First-principles data

We ran r2SCAN on r2SCAN+rVV10 geometries on a surface O atom (bonded to H and 2 Al; donating an H bond to O; 2.5 Å below the adsorbate-free surface's top heavy atom) beside intact adsorbed HfF4 on amorphous Al2O3 with 7.2 OH per nm² (coverage 0.90 per nm²) (remark: one small patch, and a learned potential made the glass; the surface is metastable, as it has a lower form; a bond of the surface opens) and found that its ground-state QTAIM charge of O is -1.56 e and its Bader charge of O with the core hole (hole charge included) is -0.92 e.
We ran r2SCAN on r2SCAN+rVV10 geometries on an O atom (bonded to C, and to Hf of the surface) of intact adsorbed EtCOOH on amorphous HfO₂ surface at a coverage of 6.7 OH per nm² (adsorbed at a surface density of 0.84 × 10¹⁴ per cm²) (remark: one small patch, and a learned potential made the glass) and found that its ground-state QTAIM charge of O is -1.25 e, its Bader charge of O with the core hole (hole charge included) is -0.72 e and its increase in the adsorbate's Bader electron population with the core hole (an overestimate of the charge transfer) is 0.16.